First-principles data

Within rev-vdW-DF2, C2H5 adsorbed on Rh(111) precovered with 1.9 acac per nm² (1.57 nm² cell, acac: acetylacetonate) is found to have a smallest bond length between C of the adsorbate and Rh of the surface of 2.10 Å, a r_max(C–H), adsorbate-internal bonds of 1.11 Å and a C-C bond length of the adsorbed species of 1.52 Å.